DFT results

Formula & System & Method & Remark & Result \\
\hline
bare Mo(110) & MoCl5 adsorbed on a full inhibitor layer of isopropanol (bound by iPrOH → C3H7O* + ½ H2; 3.9 per nm²), less one molecule per cell,, 1.54 nm² cell & transition-state theory on optB88-vdW//r2SCAN+rVV10 & not checked against measurements; the inhibitors move aside, over an unknown barrier; with estimated vibrations & molecular desorption activation energy from the local Arrhenius slope at 400 °C 4.78 eV; common logarithm of k_des in s⁻¹ for the molecularly adsorbed species leaving intact at 250 °C -28.1; common logarithm of k_des in s⁻¹ for the molecularly adsorbed species leaving intact at 400 °C -17.8; common logarithm of k_des in s⁻¹ for the molecularly adsorbed species leaving intact at 550 °C -11.2 \\
gaseous WClBr2 & name: dibromochlorotungsten & ωB97X-D3(BJ) & - & net Hirshfeld charge on the W atom 0.36 e; net Hirshfeld charge on the Cl atom -0.13 e; Hirshfeld charge on each Br atom -0.11 e; Hirshfeld spin population ρ_spin(W) 2.66; Hirshfeld spin population ρ_spin(Cl) 0.12; integrated spin density on each Br atom (Hirshfeld partitioning) 0.11 \\
H-terminated Si0.5Ge0.5(100)-(2×1) (one H per dimer atom) & reaction SiH3Me → SiH2Me* + H* (opening one of the surface's Si-Ge bonds; SiH3Me = methylsilane), lateral cell area 1.22 nm², under 10 Pa of gas & transition-state theory on rev-vdW-DF2//r2SCAN+rVV10 & this method missed its lab check on sticking probabilities; one random arrangement of the alloy; with estimated vibrations & base-10 logarithm of the per-site net rate in s⁻¹ at 150 °C, assuming no competing reactions -17.1; base-10 logarithm of the per-site net rate in s⁻¹ at 250 °C, assuming no competing reactions -13.4; base-10 logarithm of the per-site net rate in s⁻¹ at 350 °C, assuming no competing reactions -10.9; base-10 logarithm of the per-site net rate in s⁻¹ at 450 °C, assuming no competing reactions -9.5 \\
amorphous Si3N4 with 4.3 NH2 and 4.3 NH per nm² & tricarbonyl(trimethylenemethane)ruthenium adsorbed, 1.16 nm² cell & ωB97M-V//r2SCAN+rVV10 & not checked against measurements; one patch of a glass that a learned potential made; the slab has a lower form & adsorption energy for molecular (undissociated) adsorption, negative if favorable -0.72 eV \\